- η-TiNi3 (P63/mmc): PET-OMat-S (machine-learned potential) formation energy -0.48 eV per atom; vs observed: formation enthalpy = -140.3 kJ/mol
- CsYCdSe3 (Cmcm): PET-OMat-S (machine-learned potential) formation energy -1.38 eV per atom
- BaGa2B2Se7 (R32): SCAN (remark: doubtful: it includes the strain energy of another functional's geometry) formation energy -0.56 eV per atom
- Ga6Te2Se3S (P3m1): SevenNet-0+D3(BJ) (machine-learned potential) formation energy -0.48 eV per atom